Computed values

When a carbon-for-oxygen substitution in magnesium orthogermanate (space group Fd-3m, #227) (1 out of 32) is calculated with WC, the net spin moment of the cell is 2 μB and the largest spin moment on one atom is 1.528 μB.

When a neutral Cu interstitial in BaSe2O5 (space group C2/c) (32-atom cell) is calculated with vdW-DF-C09, the net spin moment of the cell is 1 μB and the largest spin moment on one atom is 0.508 μB.

We ran TM on Ta substituting for Ti in Fe2TiO5 (space group C2/c) (1 in 4) and found that its net spin moment of the cell is 0.966 μB and its largest spin moment on one atom is 3.831 μB.

We ran r2SCAN meta-GGA on a silver-for-indium substitution (site 1 of 2) in bixbyite indium sesquioxide (1 out of 16) and found that its net spin moment of the cell is 2 μB and its largest spin moment on one atom is 0.756 μB.

We ran PBEsol+SOC on Se substituting for Al in 2H-CuAlO2 (space group P63/mmc) (1 in 8) (remark: doubtful: the moment doesn't fit the electron count, so bands are partly filled on this k-mesh) and found that its net spin moment of the cell is 0.835 μB, its largest spin moment on one atom is 0.310 μB and its largest orbital moment on one atom, in size is 0.001 μB.

We ran HSE06 hybrid DFT on a neutral Mo vacancy in HfMoO4 (space group Cmmm) (24-atom cell) and found that its net spin moment of the cell is 2 μB and its largest spin moment on one atom is 1.275 μB.

When a zinc-for-boron substitution in AgBGeO4 (space group I-4, #82) (1 out of 4) is calculated with mBJ, the net spin moment of the cell is 1 μB and the largest spin moment on one atom is 0.165 μB.

When Co substituting for Cd in wurtzite CdTe (space group P63mc) (1 in 18) is calculated with AK13, the net spin moment of the cell is 3.003 μB and the largest spin moment on one atom is 2.420 μB.